When α-N in Pa-3 (3 GPa) is calculated with PBEsol+D3(BJ), the volume is 15.2 Å³/atom. We ran PBEsol on orthorhombic MnCo$_{2}$Pb$_{3}$ in Cmmm and found that its volume is 18.7 Å³/atom. We ran MACE-MPA-0 (machine-learned potential) on orthorhombic CaAg$_{3}$Ga$_{2}$ in Cmmm and found that its volume is 20.3 Å³/atom. We ran r2SCAN on monoclinic Cu$_{2}$HgSnSe$_{3}$Te in Cm (biaxial ε$_{∥}$ = -0.5%, (010) plane) and found that its volume is 25.9 Å³/atom. We ran HSE06 on trigonal Pt$_{2}$CdB in P-3m1 and found that its volume is 14.6 Å³/atom. We ran r²SCAN+rVV10 on cubic PtInSi in F-43m and found that its volume is 19.0 Å³/atom. When tetragonal GaSb in P4$_{2}$/mnm is calculated with r2SCAN, the volume is 30.5 Å³/atom. We ran Stillinger-Weber (force field) on trigonal ordered Cd$_{0.75}$Zn$_{0.25}$S$_{0.125}$Se$_{0.875}$ in P3m1 and found that its volume is 26.0 Å³/atom. When MgZn2S3 in Cmc21 is calculated with r2SCAN, the volume is 20.6 Å³/atom. When orthorhombic Ti$_{2}$VMoN$_{2}$ in Imm2 (-2% uniaxial deformation along [001]) is calculated with r²SCAN+rVV10, the volume is 11.7 Å³/atom. When monoclinic CaZrHf$_{2}$O$_{7}$ in C2 (biaxial ε$_{∥}$ = +2%, (001) plane) is calculated with PET-MAD-S 1.6 (machine-learned potential), the volume is 15.7 Å³/atom. We ran PET-OMAD-S (machine-learned potential) on rhombohedral Ga$_{4}$B$_{3}$P$_{7}$ in R3m and found that its volume is 16.2 Å³/atom. We ran HSE06 on Li3BiSe4 in Cmmm and found that its volume is 20.8 Å³/atom. We ran SevenNet-0 (machine-learned potential) on tetragonal SrRuP in P4/nmm (biaxial ε$_{∥}$ = -2.4%, (001) plane) and found that its volume is 24.8 Å³/atom. When LiHF in C2/m is calculated with r2SCAN, the volume is 8.6 Å³/atom. When tetragonal LaPt$_{5}$Al$_{2}$ in I4/mmm is calculated with PET-OMat-S (machine-learned potential), the volume is 16.9 Å³/atom.